Computed values

crystal & symmetry & case & method & result \\
\hline
HfNb3N4 & No. 25 & ε_biax = +1.5% in the (010) plane, all other strains zero & PET-MAD-S 1.6 (machine-learned potential) & energy relative to the unstrained cell 9.223 meV/atom; mean in-plane stress, positive in tension 8.973 GPa \\
TiTa6 & No. 148 & ε_biax = +2.25% in the (0001) plane, all other strains zero & PET-OMat-S (machine-learned potential) & energy relative to the unstrained cell 20.32 meV/atom; mean in-plane stress, positive in tension 7.642 GPa \\
Pt3NiAl4 & No. 146 & -1% uniaxial deformation along [1-100] & PBEsol & energy relative to the unstrained cell 0.943 meV/atom; uniaxial stress, positive in tension -2.170 GPa \\
GeSi2N4 & P21/m & -1.2% biaxial strain in the (001) plane & GFN1-xTB (tight binding) & energy relative to the unstrained cell 3.270 meV/atom; mean in-plane stress, positive in tension -3.727 GPa \\
Mo4MnFeB4 & No. 83 & +1% (001) biaxial strain & SevenNet-0 (machine-learned potential) & energy relative to the unstrained cell 1.746 meV/atom; mean in-plane stress, positive in tension 2.775 GPa \\
Mg2SnSiO6 & No. 146 & ε_biax = +3% in the (0001) plane, all other strains zero & r²SCAN & energy relative to the unstrained cell 26.61 meV/atom; mean in-plane stress, positive in tension 13.53 GPa \\
Ba2TiRuO6 & No. 123 & ε_biax = -3% in the (001) plane, all other strains zero & PET-OMat-S (machine-learned potential) & energy relative to the unstrained cell 30.69 meV/atom; mean in-plane stress, positive in tension -13.42 GPa \\
WMoS2Se2 & P-6m2 & +2% uniaxial strain along [1-100], other dimensions held & PET-OMat-S+D3(BJ) (machine-learned potential) & energy relative to the unstrained cell 4.508 meV/atom; uniaxial stress, positive in tension 3.793 GPa \\
PbSc2B2O7 & No. 155 & -1% uniaxial deformation along [0001] & PBE & energy relative to the unstrained cell 0.376 meV/atom; uniaxial stress, positive in tension -0.652 GPa \\
ZnAl2O4 spinel & - & +1.5% uniaxial deformation along [111] & PBEsol & energy relative to the unstrained cell 2.146 meV/atom; uniaxial stress, positive in tension 5.046 GPa \\
CdZnSeTe & No. 156 & ε_biax = +3% in the (10-10) plane, all other strains zero & Stillinger-Weber (force field) & energy relative to the unstrained cell 19.69 meV/atom; mean in-plane stress, positive in tension 3.577 GPa \\
double perovskite Cs2NaBiI6 & - & ε_biax = +1.5% in the (111) plane, all other strains zero & r²SCAN & energy relative to the unstrained cell 1.789 meV/atom; mean in-plane stress, positive in tension 0.418 GPa \\